crystal; space group; case; theory; remark; VBM depth below vacuum [eV]
Sr2Cu2S3; C2/m; (20-1) surface, ending in Cu over S, from the bulk band edges; r2SCAN; -; 4.3
Nd3Au3Bi4 (211) surface; I-43d, cubic; terminated by Au over Bi, from the bulk band edges; HSE06; 4f levels left out; 4.8
In2GeS4 (110) surface; C2/m, monoclinic; terminated by half a layer of Ge over S, from the bulk band edges; r2SCAN; -; 5.2
Sr2CoWO6; P21/c; (001) surface, ending in 2 O over CoW, from the bulk band edges; r²SCAN+U; -; 5.9
grossite CaAl4O7 (110) surface; -; terminated by O over Al, half a layer of O and Al, from the bulk band edges; r2SCAN; -; 8.9
Bi2TiO5 (310) surface; Cmc2_1, orthorhombic; terminated by O over O, from the bulk band edges; HSE06; -; 7.7
MnGe2F6 (010) surface; P2_1/c, monoclinic; terminated by Ge over F, F and F, from the bulk band edges; r²SCAN+U; -; 6.5
ordered BeTe0.6Se0.4 (001) surface; I-4m2, tetragonal; terminated by half a layer of Be over Se, Be and Te, from the bulk band edges; r2SCAN; -; 5.4
K2SnSe3 (001) surface; P-1, triclinic; terminated by Se over K, from the bulk band edges; HSE06; -; 5.4
AgZnGaTe3 (010) surface; Cm, monoclinic; terminated by AgZnGaTe3 over AgZnGaTe3, from the bulk band edges; HSE06; -; 5.1
Rb2Gd4Cu4S9 (001) surface; C2/m, monoclinic; terminated by RbCuS over S, from the bulk band edges; HSE06; -; 4.7
BaGe4O9; P321; (10-10) surface, ending in O over O and BaGe2O, from the bulk band edges; HSE06; -; 9.2